Task: estimate the HSE06 on r2SCAN geometries result for an O atom (of a hydroxyl; neighbours Zn at 1.96 Å (which has 5 O), Zn at 2.11 Å (5 O), In at 2.26 Å (5 O); H at 0.974 Å; 0.97 Å from the defect) at interstitial H (charge +1; as a hydroxyl; nearest metals Zn at 2.3 Å, Zn at 2.4 Å, In at 2.5 Å, Ga at 2.7 Å and Ga at 3.4 Å) in a-InGaZnO4 at a low density of 5.53 g/cm³ (remark: such values missed their lab check; a learned potential made the glass).
Answer: ¹⁷O QCC (C_Q) -5.00 MHz and quadrupole asymmetry parameter η 0.51

Task: estimate the transition-state theory on ωB97M-V//r2SCAN+rVV10 result for tris(dimethylamino)(methyl)silane adsorbed on amorphous SiO2 with a methylated surface, used as a model of SiOCH, having 2.8 Si-CH3 and 1.4 OH per square nanometer (in-plane cell area 1.45 nm²) (remark: not checked against measurements; one patch of a glass that a learned potential made; the slab may have a lower form).
Answer: Arrhenius desorption activation energy of the intact molecule at 250 °C 0.79 eV, log10 of the rate coefficient for molecular desorption in s⁻¹ at 150 °C 9.0, log10 of the rate coefficient for molecular desorption in s⁻¹ at 250 °C 10.8, log10 of the rate coefficient for molecular desorption in s⁻¹ at 350 °C 12.0 and log10 of the rate coefficient for molecular desorption in s⁻¹ at 450 °C 12.9